Simulation summary

Task: estimate the LDA result for an AbC BcA parallel bilayer of CdI$_{2}$-structured ZnI$_{2}$ (sites lettered from the bottom, anions in capitals) (remark: not checked against measurements).
Answer: stacking energy relative to AbC AbC 8.94 meV per unit cell, van der Waals gap (distance between facing atomic planes) 3.428 Å, interlayer shear mode frequency in the rigid-layer approximation 11.6 1/cm and rigid-layer breathing mode frequency 23.8 1/cm

Task: estimate the r2SCAN+rVV10 result for monolayer HfSSe on monolayer SnS$_{2}$, S-Hf-Se from the bottom, in AbC BcA stacking (sites lettered from the bottom, anions in capitals, strained to a common lattice) (remark: not checked against measurements).
Answer: stacking energy relative to AbC AbC 12.16 meV per unit cell, van der Waals gap (distance between facing atomic planes) 3.126 Å, electrostatic potential jump from the vacuum below to the vacuum above 11.9 mV, interlayer shear mode frequency in the rigid-layer approximation 13.3 1/cm, rigid-layer breathing mode frequency 30.2 1/cm and electron transfer from the bottom layer to the top layer -1.69 ×10¹² cm⁻²

Task: estimate the r2SCAN+rVV10 result for a bilayer of HfSSe (S-Hf-Se from the bottom) midway between AbC AbC and AbC BcA stacking (sites lettered from the bottom, anions in capitals) (remark: not checked against measurements).
Answer: stacking energy relative to AbC AbC 23.69 meV per unit cell, van der Waals gap (distance between facing atomic planes) 3.237 Å and electrostatic potential jump from the vacuum below to the vacuum above -103.8 mV

Q: What does optB86b-vdW give for a bilayer of PtSSe (Se-Pt-S from the bottom) on PtSSe (S-Pt-Se from the bottom) in AbC CaB stacking (sites lettered from the bottom, anions in capitals) (remark: not checked against measurements; sensitive to the choice of valence shells)?
A: The stacking energy relative to AbC AbC is 93.59 meV per unit cell and the van der Waals gap (distance between facing atomic planes) is 3.734 Å.

Q: What does r2SCAN+rVV10 give for SnSSe (Se-Sn-S from the bottom) on ZrSe$_{2}$ at an upper-layer sliding of 1/6 of the long cell diagonal from AbC CaB stacking (sites lettered from the bottom, anions in capitals, strained to a common lattice, AbC AbC is at 1/3) (remark: not checked against measurements)?
A: The stacking energy relative to AbC AbC is 51.06 meV per unit cell, the van der Waals gap (distance between facing atomic planes) is 3.485 Å and the electrostatic potential jump from the vacuum below to the vacuum above is -220.7 mV.

Task: estimate the r2SCAN+rVV10 result for a parallel bilayer of GeI2 with its upper layer shifted 5/6 of the cell's long diagonal from AbC CaB stacking (sites lettered from the bottom, anions in capitals, AbC AbC is at 1/3) (remark: not checked against measurements).
Answer: stacking energy relative to AbC AbC 46.86 meV per unit cell and van der Waals gap (distance between facing atomic planes) 3.852 Å

Q: What does HSE06-D3(BJ) on r2SCAN+rVV10 geometries give for a parallel bilayer of CdCl2 on SnSe2 in AbC BcA stacking (sites lettered from the bottom, anions in capitals, strained to a common lattice) (remark: not checked against measurements; sensitive to the layer spacing, which this method didn't relax)?
A: The stacking energy relative to AbC AbC is 3.57 meV per unit cell.

Q: What does LDA give for ZrSSe/SnS$_{2}$ heterobilayer (top/bottom) in AbC/CaB stacking, upper layer S-Zr-Se bottom to top (sites lettered from the bottom, anions in capitals, strained to a common lattice) (remark: not checked against measurements)?
A: The stacking energy relative to AbC AbC is 76.13 meV per unit cell, the van der Waals gap (distance between facing atomic planes) is 3.447 Å and the electrostatic potential jump from the vacuum below to the vacuum above is -217.2 mV.

Q: What does LDA give for monolayer MgCl$_{2}$ on monolayer SnS$_{2}$ (parallel, AbC BcA stacking) (sites lettered from the bottom, anions in capitals, strained to a common lattice) (remark: not checked against measurements)?
A: The stacking energy relative to AbC AbC is 1.15 meV per unit cell, the van der Waals gap (distance between facing atomic planes) is 2.984 Å, the electrostatic potential jump from the vacuum below to the vacuum above is 108.9 mV, the interlayer shear mode frequency in the rigid-layer approximation is 18.9 1/cm and the rigid-layer breathing mode frequency is 38.2 1/cm.

Q: What does r2SCAN+rVV10 give for ZrSSe (S-Zr-Se from the bottom) on PtSe$_{2}$ at an upper-layer sliding of 5/6 of the long cell diagonal from AbC CaB stacking (sites lettered from the bottom, anions in capitals, strained to a common lattice, AbC AbC is at 1/3) (remark: not checked against measurements)?
A: The stacking energy relative to AbC AbC is 58.54 meV per unit cell, the van der Waals gap (distance between facing atomic planes) is 3.417 Å and the electrostatic potential jump from the vacuum below to the vacuum above is -135.4 mV.

Task: estimate the optB86b-vdW result for a bilayer of HfSSe (Se-Hf-S from the bottom) on HfSe2 midway between AbC AbC and AbC BcA stacking (sites lettered from the bottom, anions in capitals, strained to a common lattice) (remark: not checked against measurements; sensitive to the choice of valence shells).
Answer: stacking energy relative to AbC AbC 29.98 meV per unit cell and van der Waals gap (distance between facing atomic planes) 3.205 Å

Q: What does r2SCAN+rVV10 give for a parallel bilayer of MgBr2 on SnSe2 with its upper layer shifted 7/12 of the cell's long diagonal from AbC CaB stacking (sites lettered from the bottom, anions in capitals, strained to a common lattice, AbC AbC is at 1/3) (remark: not checked against measurements)?
A: The stacking energy relative to AbC AbC is 9.03 meV per unit cell, the van der Waals gap (distance between facing atomic planes) is 3.359 Å and the electrostatic potential jump from the vacuum below to the vacuum above is 98.4 mV.

Q: What does rev-vdW-DF2 give for a parallel bilayer of MgCl2 on PtSe2 in AbC CaB stacking (sites lettered from the bottom, anions in capitals, strained to a common lattice) (remark: not checked against measurements; sensitive to the choice of valence shells)?
A: The stacking energy relative to AbC AbC is 52.77 meV per unit cell and the van der Waals gap (distance between facing atomic planes) is 3.746 Å.

Task: estimate the rev-vdW-DF2 result for a bilayer of SnSSe (Se-Sn-S from the bottom) on SnSe2 in AbC BcA stacking (sites lettered from the bottom, anions in capitals, strained to a common lattice) (remark: not checked against measurements; sensitive to the choice of valence shells).
Answer: stacking energy relative to AbC AbC 29.09 meV per unit cell and van der Waals gap (distance between facing atomic planes) 3.131 Å

Q: What does optB86b-vdW give for a parallel bilayer of CdI2 midway between AbC AbC and AbC BcA stacking (sites lettered from the bottom, anions in capitals) (remark: not checked against measurements; sensitive to the choice of valence shells)?
A: The stacking energy relative to AbC AbC is 19.09 meV per unit cell and the van der Waals gap (distance between facing atomic planes) is 3.558 Å.

Q: What does r2SCAN+rVV10 give for a bilayer of PtSSe (S-Pt-Se from the bottom) on ZrS2 with its upper layer shifted 5/12 of the cell's long diagonal from AbC CaB stacking (sites lettered from the bottom, anions in capitals, strained to a common lattice, AbC AbC is at 1/3) (remark: not checked against measurements)?
A: The stacking energy relative to AbC AbC is 15.41 meV per unit cell, the van der Waals gap (distance between facing atomic planes) is 2.974 Å and the electrostatic potential jump from the vacuum below to the vacuum above is 671.1 mV.